| Crystal | Space group | System | Functional | Remark | Result |
|---|---|---|---|---|---|
| wolframite-type NiWO4 | - | nickel-site phosphorus, 1 in 4 | PBEsol+DMFT | not the ground state | largest lasting magnetic moment of any d shell in the paramagnetic regime 1.873 μB; instantaneous d-shell moment (maximum over sites) 1.914 μB |
| Zr2Se3Te | - | neutral zirconium vacancy defect (next to 4 Se and 2 Te) in a sheet, 24-atom cell | r²SCAN | - | thickness between the outermost atoms 3.676 angstrom; average nearest-neighbor outward relaxation at the defect site -0.127 angstrom; maximum host-atom displacement 1.848 angstrom |
| Pt5In | P-62m | Co substituting for Pt (next to 3 In and 9 Pt), 3.33% Co | r²SCAN | - | density of electronic states g(E) within roughly 0.4 eV on either side of the Fermi level 0.859 states/eV per atom; spin polarization near the Fermi level -10.13 %; cell spin magnetic moment 3.58 μB; maximum local spin moment 2.267 μB |
| La2Pt6Zn | P-3m1 | (0001) surface, 6.1 Å film | BEEF-vdW | doubtful | work function 4.83 eV |